Calculated properties

| Crystal | Symmetry | Case | Functional | Remark | Result |
|---|---|---|---|---|---|
| O-covered Pt(111) (0.25 ML, fcc sites, 2×2) | - | surface Pt atom (bonded to O and 9 Pt, and to C of the adsorbate; 0.9 Å below the adsorbate-free surface's top heavy atom) beside the adsorbed product of the step Ru(dmbd)(CO)3 → C9H9O3Ru* + H* (Ru(dmbd)(CO)3 dissociates at a C-H bond of one of the diene's methyls; dmbd = 2,3-dimethylbutadiene), θ = 0.94 nm⁻² | PBEsol ΔSCF on r2SCAN+rVV10 geometries | its lab check passed, but had no case like this; the program warned about the relaxation's electronic state; the product may have lower forms | core-level Pt 4f7/2 binding energy (from the Fermi level, calibrated to one measured line) 71.73 eV; core-level Pt 4f7/2 binding-energy shift (relative to the substrate's own line) 0.67 eV |
| the transition state in the aqueous oxidation of the Ge-H bond of Ge(GeH3)3-H (a cluster model of germanium) by H2O2 with HF | - | 3 further explicit waters, etchant at 1 mol/L, its parts already together, one-step oxidation; at this point: Ge-O forms, H-O forms, Ge-H breaks, O-O breaks and H transfer | ωB97M-V/SMD//B3LYP-D4 | probably too high, as this functional overestimates saddles with a long O-O bond | Ge-H Wiberg bond order (bond to the leaving group) 0.67; intrinsic atomic orbital charge on the central Ge 0.07 e; intrinsic atomic orbital charge on the leaving H 0.03 e; Ge-O Wiberg bond order (forming bond) 0.11 |
| α-quartz SiO2(10-10) with 7.6 vicinal silanols per nm², after adsorbing 4.6 HF per nm² | - | 1.31 nm² cell | HSE06//r2SCAN+rVV10 | - | shift of the vacuum level from the unmodified surface (against the potential deep in the slab) 0.25 eV |
| germanium | - | S–B defect pair (S$_{\mathrm{Ge}}$–B$_{\mathrm{Ge}}$), at the measured lattice, charge +1, atom: Ge with 1 S at 2.43 Å and 3 Ge at 2.45 to 2.47 Å, 2.4 Å from the defect | PBEsol ΔSCF on r2SCAN geometries | such values missed their lab check; one k-point can split like atoms by about 0.3 eV; less sure, as charge may have moved towards the hole | core-level Ge 2p binding-energy shift (relative to the perfect crystal) 0.67 eV |
| added W atom in a-GeS$_2$ | - | charge 0 e, most stable site in each amorphous cell, cell-averaged | r2SCAN | this method missed its lab check; a learned potential made the glass; the guest binds to a flaw of the glass in some cells | distance from W to its nearest atom 2.17 Å |
| bare C54-TiSi2(001) | - | C atom (in C9H24N3Ti; bonded to 3 H and N; C-N 1.47 Å; one of 2 alike) of reacted Ti(NEtMe)4 (split into C9H24N3Ti (on Si and Ti) and C3H8N (on Ti)), coverage 0.64 per nm² | r2SCAN ΔSCF on r2SCAN+rVV10 geometries | its lab check passed, but had no case like this; the thin slab distorts; the surface is metastable, as it has a lower form; other products may be lower | core-level C 1s binding energy (from the Fermi level, calibrated to one measured line) 285.45 eV |
| tetragonal strontium titanate | I4/mcm | Ti-site Mn, spin-polarized, total moment 4 μB at charge state -1 and 5 μB at charge state -2 | r2SCAN | the carrier changes its orbital on the way; one charge would lose its carrier to a band; depends on the cell's size; may include a distortion of the host itself; from an extrapolated curve; such barriers missed their lab check, and real ones can be far lower | classical capture barrier from the configuration-coordinate curves (electron capture at charge -1) 0.30 eV; Marcus capture barrier (electron capture at charge -1) 0.29 eV; classical capture barrier from the configuration-coordinate curves (hole capture at charge -2) 0.57 eV; Marcus capture barrier (hole capture at charge -2) 0.44 eV |
| transition state for conversion of PtHCl(CO)$_2$ and H$_2$ into PtH$_2$(CO)$_2$ and HCl by homogeneous vapor-phase protonolysis | - | singlet PES | ωB97X-D3(BJ) | - | Pt-Cl distance (breaking bond) 2.71 Å; Pt-Cl Mayer bond order (breaking bond) 0.33; H-H distance (breaking bond) 0.95 Å; H-H Mayer bond order (breaking bond) 0.43; Pt-H distance (forming bond) 1.77 Å; Pt-H Mayer bond order (forming bond) 0.45 |